Calculated properties

formula, space group, system, method, remark, result
GeO2 (amorphous), -, "reaction Ge-O + HF → Ge-F + H-O of one molecule with one Ge-O bond, avg. over 3 typical bond sites", rev-vdW-DF2 on r2SCAN+rVV10 geometries, "barely checked against measurements; a learned potential made the glass; probably about 0.2 eV too low, to judge by coupled cluster on molecules; at some sites the attacked bond doesn't fully break", E(TS) − E(free molecule) − E(empty glass) 0.49 eV; activation energy Ea from the lowest-energy pre-reaction state at the bond 0.88 eV
gas-phase dissociation Si(SiMe3)F2 → Si(SiMe3)F + F, -, -, PBE0-D3(BJ)//ωB97X-D3(BJ), not checked against measurements, bond dissociation energy at 0 K 5.61 eV
W(001)/o-Hf0.5Zr0.5O2/W(001) capacitor with an excess of 6.0 O/nm², -, O atom (bonded to 1 W at 1.92 Å and 2 Zr at 2.09 Å; 1.7 Å into the orthorhombic Hf0.5Zr0.5O2 from the electrode's outer plane that the polarization points towards) in a stack, LAK ΔSCF on r2SCAN geometries, "atoms' shifts narrowly missed their lab check; one small model of the interface; the stack has a lower, rebuilt form; the shift's zero is unsure by a few tenths of an eV", O 1s core-level shift (CLS) from the BE averaged over sites in orthorhombic Hf0.5Zr0.5O2 between 3 and 5.5 Å from the metal -0.36 eV
alpha-Al2O3, R-3c, S on O's site, HSE, -, dNN(S–O) at q = +4 1.60 Å; S dopant offset from the lattice site at q = +4 1.27 Å; dNN(S–O) at q = +2 1.71 Å; S dopant offset from the lattice site at q = +2 0.42 Å; dNN(S–Al) at q = 0 2.10 Å; S dopant offset from the lattice site at q = 0 0.12 Å